Calculated properties

r2SCAN+rVV10 run on antipolar orthorhombic (Pbca) ZrO2 with Mo on 6.25% of the cation sites and charge-compensating vacancies on 3.12% of the cation sites, cell and ions relaxed to zero stress, single Zr29Mo2O64 SQS cell finished: effective number of nearest neighbors of Mo = 5.7, mean bond length of molybdenum atoms = 1.950 angstrom, effective number of nearest neighbors of Zr = 6.7, mean bond length of zirconium atoms = 2.144 angstrom, effective number of nearest neighbors of O = 3.2, mean bond length of oxygen atoms = 2.121 angstrom